{"compound": "Ti4FeCu3", "space_group": "P4/mmm", "method": "LDA", "magnetization M [μB/atom]": 0.1}
{"compound": "cubic Ni2Si", "space_group": "#225", "system": "at the lattice parameters of Pd2Si", "method": "HSE06", "magnetization M [μB/atom]": 0.0}
{"compound": "tetragonal Rb2NaHoF6", "space_group": "#87", "method": "HSE06", "magnetization M [μB/atom]": 0.4}
{"compound": "cubic C4H12Br4FeP", "space_group": "#216", "system": "at a pressure of 2 GPa", "method": "LDA+U", "magnetization M [μB/atom]": 0.2}
{"compound": "hexagonal ZrNi2Cd3", "space_group": "#191", "system": "at the lattice parameters of ZrNi2Zn3", "method": "HSE06", "magnetization M [μB/atom]": 0.0}
{"compound": "Sc3Fe2Co6Ni", "space_group": "R-3m", "method": "EV93", "magnetization M [μB/atom]": 0.9}
{"compound": "cubic Ba2MnCrO6", "space_group": "#225", "system": "at a pressure of 10 GPa", "method": "PBEsol", "magnetization M [μB/atom]": 0.4}
{"compound": "tetragonal Ta4CrFe3", "space_group": "#123", "method": "MS1", "magnetization M [μB/atom]": 0.3}
{"compound": "rhombohedral TiIrO3", "space_group": "#161", "method": "r2SCAN", "magnetization M [μB/atom]": 0.2}
{"compound": "cubic CaFe3O4", "space_group": "#221", "system": "120° magnetic order", "method": "LDA", "magnetization M [μB/atom]": 0.0}
{"compound": "trigonal IrPt4Ag3", "space_group": "#156", "system": "ε_biax = +0.5% in the (0001) plane", "method": "PBEsol", "remark": "doubtful", "magnetization M [μB/atom]": 0.0}
{"compound": "trigonal BaMnO3", "space_group": "#164", "method": "PBEsol", "remark": "not the ground state", "magnetization M [μB/atom]": 0.6}